Ti₂RuSi₂ (No. 12)
functional: PET-MAD-S 1.6 (machine-learned potential)
atomic volume: 15 A^3/atom

Mg₃BN₃ (No. 123)
functional: AM05
remark: doubtful: the gap is so narrow that the bands may be inverted
harmonic mean of the directional hole effective masses: 1.028 mₑ

Nb₃Mo₅ (No. 65)
functional: GGA-PBEsol
Debye characteristic temperature from elastic data: 416.1 K

Ti₄Ta₄CrMo (No. 2)
functional: PET-MAD-S 1.6 (machine-learned potential)
remark: without LO-TO splitting
highest optical phonon frequency at Γ: 258 1/cm

BeCu₂Br₄ (No. 121)
functional: TM
atomic volume: 23 A^3/atom

Au₂AgCu (No. 123)
functional: PET-MAD-S 1.6 (machine-learned potential)
stiffness matrix element C44: 49.32 GPa
Voigt-Reuss-Hill Poisson ratio ν_VRH: 0.370
polycrystalline P-wave velocity: 3.288 km s⁻¹
aggregate shear-wave velocity VS: 1.494 km s⁻¹
Debye characteristic temperature from elastic data: 198.6 K

WMo₂ (No. 2), +3% biaxial strain in the (010) plane, other dimensions held
functional: EAM (force field)
strain energy: 54.78 meV per atom
mean in-plane stress σ∥ (positive = tensile): 17.37 GPa

Y₂S₂Te (No. 71)
functional: HSE06 hybrid DFT
ΔHf: -2.1 eV atom⁻¹

BiSbSTe₂ (No. 10)
functional: SCAN
remark: doubtful: it includes the strain energy of another functional's geometry
ΔHf: -0.2 eV atom⁻¹

La2Pd2PBiO2 (P4mm), at 2.5 GPa
functional: PET-OMAD-S (machine-learned potential)
lowest zone-center optical phonon frequency (negative if imaginary): -57.65 1/cm

Ruddlesden-Popper Sr₂TiO₄ (No. 139), +1.5% biaxial strain in the (110) plane
functional: GGA-PBEsol
strain energy: 4.700 meV per atom
mean in-plane stress σ∥ (positive = tensile): 3.856 GPa

Ba₂IrNi (No. 160)
functional: DFT-LDA
density of electronic states g(E) within roughly 0.2 eV on either side of the Fermi level: 0.903 states/eV per atom
average vF: 2.206 10⁵ m/s
maximum local spin moment: 0.000 μ_B